With scalar-relativistic r2SCAN, we obtain for an isolated pair of neutral Cu and Sn atoms (lowest electronic state found) a HOMO eigenvalue at an interatomic distance of 1.3 Å of -5.35 eV, a HOMO eigenvalue at an interatomic distance of 1.4 Å of -5.08 eV, a HOMO eigenvalue at an interatomic distance of 1.5 Å of -4.89 eV, a HOMO eigenvalue at an interatomic distance of 1.6 Å of -4.63 eV, a HOMO eigenvalue at an interatomic distance of 1.8 Å of -4.41 eV and a HOMO eigenvalue at an interatomic distance of 2 Å of -4.28 eV.
With scalar-relativistic r2SCAN, we obtain for an isolated neutral F–K atom pair (lowest electronic state identified) a HOMO eigenvalue at an interatomic distance of 0.125 Å of -3.80 eV, a HOMO eigenvalue at an interatomic distance of 0.15 Å of -4.02 eV, a HOMO eigenvalue at an interatomic distance of 0.2 Å of -4.30 eV, a HOMO eigenvalue at an interatomic distance of 0.25 Å of -4.40 eV, a HOMO eigenvalue at an interatomic distance of 0.3 Å of -4.43 eV and a HOMO eigenvalue at an interatomic distance of 0.35 Å of -4.62 eV.
Calculations on an isolated neutral O–Ta atom pair (lowest electronic state identified) with scalar-relativistic r2SCAN yield a HOMO eigenvalue at an interatomic distance of 1.1 Å of -3.98 eV, a HOMO eigenvalue at an interatomic distance of 1.2 Å of -4.11 eV, a HOMO eigenvalue at an interatomic distance of 1.3 Å of -4.24 eV, a HOMO eigenvalue at an interatomic distance of 1.4 Å of -4.40 eV and a HOMO eigenvalue at an interatomic distance of 1.5 Å of -4.57 eV.
Calculations on an isolated neutral Li–Hg atom pair (lowest electronic state identified) with scalar-relativistic r2SCAN yield a HOMO eigenvalue at an interatomic distance of 0.9 Å of -3.66 eV, a HOMO eigenvalue at an interatomic distance of 1 Å of -3.38 eV, a HOMO eigenvalue at an interatomic distance of 1.1 Å of -3.18 eV, a HOMO eigenvalue at an interatomic distance of 1.2 Å of -3.03 eV, a HOMO eigenvalue at an interatomic distance of 1.3 Å of -2.92 eV and a HOMO eigenvalue at an interatomic distance of 1.4 Å of -2.82 eV.
With scalar-relativistic r2SCAN, we obtain for an isolated pair of neutral Rb and Bi atoms (lowest electronic state found) a HOMO eigenvalue at an interatomic distance of 1.4 Å of -3.88 eV, a HOMO eigenvalue at an interatomic distance of 1.5 Å of -3.83 eV, a HOMO eigenvalue at an interatomic distance of 1.6 Å of -3.78 eV, a HOMO eigenvalue at an interatomic distance of 1.8 Å of -3.69 eV, a HOMO eigenvalue at an interatomic distance of 2 Å of -3.62 eV and a HOMO eigenvalue at an interatomic distance of 2.2 Å of -3.54 eV.
Calculations on an isolated pair of neutral Ge and Nb atoms (lowest electronic state found) with scalar-relativistic r2SCAN yield a HOMO eigenvalue at an interatomic distance of 0.7 Å of -4.75 eV, a HOMO eigenvalue at an interatomic distance of 0.8 Å of -4.56 eV, a HOMO eigenvalue at an interatomic distance of 0.9 Å of -4.13 eV, a HOMO eigenvalue at an interatomic distance of 1 Å of -3.60 eV, a HOMO eigenvalue at an interatomic distance of 1.1 Å of -3.12 eV and a HOMO eigenvalue at an interatomic distance of 1.2 Å of -4.02 eV.
Calculations on an isolated neutral Cd–Xe atom pair (lowest electronic state identified) with scalar-relativistic r2SCAN yield a HOMO eigenvalue at an interatomic distance of 2.4 Å of -4.41 eV, a HOMO eigenvalue at an interatomic distance of 2.6 Å of -4.69 eV, a HOMO eigenvalue at an interatomic distance of 2.8 Å of -4.95 eV, a HOMO eigenvalue at an interatomic distance of 3 Å of -5.18 eV, a HOMO eigenvalue at an interatomic distance of 3.25 Å of -5.40 eV and a HOMO eigenvalue at an interatomic distance of 3.5 Å of -5.57 eV.
With scalar-relativistic r2SCAN, we obtain for an isolated neutral Sr–Sb atom pair (lowest electronic state identified) a HOMO eigenvalue at an interatomic distance of 1.3 Å of -2.36 eV, a HOMO eigenvalue at an interatomic distance of 1.4 Å of -3.32 eV, a HOMO eigenvalue at an interatomic distance of 1.5 Å of -3.32 eV, a HOMO eigenvalue at an interatomic distance of 1.6 Å of -3.32 eV, a HOMO eigenvalue at an interatomic distance of 1.8 Å of -3.38 eV and a HOMO eigenvalue at an interatomic distance of 2 Å of -3.60 eV.
With scalar-relativistic r2SCAN, we obtain for an isolated neutral Sn–Ba atom pair (lowest electronic state identified) a HOMO eigenvalue at an interatomic distance of 0.8 Å of -3.79 eV, a HOMO eigenvalue at an interatomic distance of 0.9 Å of -2.75 eV, a HOMO eigenvalue at an interatomic distance of 1 Å of -3.38 eV, a HOMO eigenvalue at an interatomic distance of 1.1 Å of -3.67 eV, a HOMO eigenvalue at an interatomic distance of 1.2 Å of -3.81 eV and a HOMO eigenvalue at an interatomic distance of 1.3 Å of -3.84 eV.
Calculations on an isolated neutral Ta–Pt atom pair (lowest electronic state identified) with scalar-relativistic r2SCAN yield a HOMO eigenvalue at an interatomic distance of 1.6 Å of -3.87 eV, a HOMO eigenvalue at an interatomic distance of 1.8 Å of -4.06 eV and a HOMO eigenvalue at an interatomic distance of 2 Å of -4.27 eV.
Calculations on an isolated neutral Be–N atom pair (lowest electronic state identified) with scalar-relativistic r2SCAN yield a HOMO eigenvalue at an interatomic distance of 1.2 Å of -5.60 eV and a HOMO eigenvalue at an interatomic distance of 1.3 Å of -5.95 eV.
With scalar-relativistic r2SCAN, we obtain for an isolated neutral I–Os atom pair (lowest electronic state identified) a HOMO eigenvalue at an interatomic distance of 1.5 Å of -4.38 eV, a HOMO eigenvalue at an interatomic distance of 1.6 Å of -4.98 eV, a HOMO eigenvalue at an interatomic distance of 1.8 Å of -5.01 eV, a HOMO eigenvalue at an interatomic distance of 2 Å of -4.77 eV, a HOMO eigenvalue at an interatomic distance of 2.2 Å of -4.72 eV and a HOMO eigenvalue at an interatomic distance of 2.4 Å of -4.78 eV.
Calculations on an isolated neutral Si–Ga atom pair (lowest electronic state identified) with scalar-relativistic r2SCAN yield a HOMO eigenvalue at an interatomic distance of 1.8 Å of -4.92 eV, a HOMO eigenvalue at an interatomic distance of 2 Å of -4.92 eV and a HOMO eigenvalue at an interatomic distance of 2.2 Å of -5.06 eV.
Calculations on an isolated neutral In–Lu atom pair (lowest electronic state identified) with scalar-relativistic r2SCAN yield a HOMO eigenvalue at an interatomic distance of 0.9 Å of -3.81 eV, a HOMO eigenvalue at an interatomic distance of 1 Å of -3.51 eV, a HOMO eigenvalue at an interatomic distance of 1.1 Å of -4.19 eV, a HOMO eigenvalue at an interatomic distance of 1.2 Å of -4.27 eV, a HOMO eigenvalue at an interatomic distance of 1.3 Å of -4.29 eV and a HOMO eigenvalue at an interatomic distance of 1.4 Å of -3.94 eV.
With scalar-relativistic r2SCAN, we obtain for an isolated pair of neutral As and Ta atoms (lowest electronic state found) a HOMO eigenvalue at an interatomic distance of 0.35 Å of -5.64 eV, a HOMO eigenvalue at an interatomic distance of 0.4 Å of -5.08 eV, a HOMO eigenvalue at an interatomic distance of 0.45 Å of -4.95 eV, a HOMO eigenvalue at an interatomic distance of 0.5 Å of -4.94 eV, a HOMO eigenvalue at an interatomic distance of 0.6 Å of -5.85 eV and a HOMO eigenvalue at an interatomic distance of 0.7 Å of -5.37 eV.
With scalar-relativistic r2SCAN, we obtain for an isolated pair of neutral Ge and Pd atoms (lowest electronic state found) a HOMO eigenvalue at an interatomic distance of 1.3 Å of -4.01 eV, a HOMO eigenvalue at an interatomic distance of 1.4 Å of -4.24 eV, a HOMO eigenvalue at an interatomic distance of 1.5 Å of -4.35 eV, a HOMO eigenvalue at an interatomic distance of 1.6 Å of -4.44 eV, a HOMO eigenvalue at an interatomic distance of 1.8 Å of -4.53 eV and a HOMO eigenvalue at an interatomic distance of 2 Å of -4.55 eV.